DFT results

Compound; Symmetry; System; Theory; Remark; Result
BaCaFeN2; C2/m; neutral Fe vacancy, Fe-rich; DFT (r2SCAN); -; defect formation energy 1.96 eV
hexagonal Cr₃N; P6₃22, No. 182; -; DFT (PBEsol); -; "shear modulus of elasticity 153 GPa; Young's modulus of elasticity 390 GPa"
monoclinic IrSc₁₅Ge₃₂; Cm, No. 8; -; DFT (r2SCAN); -; "calculated density 6.05 g cm⁻³; decomposition energy ΔE_d (compound minus competing phases) 69 meV per atom; crystal binding energy relative to isolated atoms 4.51 eV atom⁻¹; density of states at the Fermi level 0.35 per eV per atom"
rhombohedral Ga₂Sr₃O₆ (213̄1); R3̄, No. 148; -; DFT (r2SCAN); may be polar; surface energy γ 1.03 J m-2
PbBi16Mg7O48; Fmmm; (100) surface; DFT (r2SCAN); -; surface energy γ 1.01 J m-2
monoclinic Ge₃Se₂S; C2/m, No. 12; -; DFT (r2SCAN); -; "calculated density 5.28 g cm⁻³; decomposition energy ΔE_d (compound minus competing phases) 128 meV per atom; crystal binding energy relative to isolated atoms 3.41 eV atom⁻¹"
orthorhombic Cu₂CaO₃ (110); Pmmn, No. 59; -; DFT (r2SCAN); -; adsorption energy of intact H₂O (r²SCAN) -1.00 eV
tetragonal dysprosium niobate (112); -; -; DFT (r2SCAN); -; surface energy γ 1.21 J m-2
monoclinic Hf₂Cs₂O₅; C2/m, No. 12; -; DFT (r2SCAN); -; "calculated density 6.38 g cm⁻³; decomposition energy ΔE_d (compound minus competing phases) 39 meV per atom; crystal binding energy relative to isolated atoms 6.17 eV atom⁻¹"
YZnSn; P63/mmc; -; DFT (r2SCAN); -; enthalpy of formation -0.69 eV atom⁻¹
CrSe2; P-3m1; orbitals: Cr Se; r2SCAN+rVV10; -; "isolated-layer ionization energy IE (work function if metallic) 6.06 eV; ΔE_vac across an isolated layer 0.00 eV; theoretical bulk-to-monolayer band-gap widening 0.00 eV; total magnetic moment per area of an isolated single layer 22.6 μB per nm²; exfoliation energy (E_exf) 29.6 meV/Å^2"
monoclinic Cs₃Te₂S; C2/m, No. 12; -; r2SCAN+rVV10; -; theoretical band-gap energy 1.22 eV
tetragonal BeZnGe₂N₄; I4̄, No. 82; -; r2SCAN+rVV10; -; enthalpy of formation -0.56 eV atom⁻¹
rhombohedral Tb₃Se₂ (011̄8); R3̄m, No. 166; -; r2SCAN+rVV10; -; E_vac − E_F 2.84 eV
orthorhombic ZrHfO; Pmn2₁, No. 31; -; DFT (r2SCAN); -; incompressibility 174 GPa
monoclinic As₂TeSe₆ (201); C2/m, No. 12; -; r2SCAN+D4; -; surface energy γ 0.21 J m-2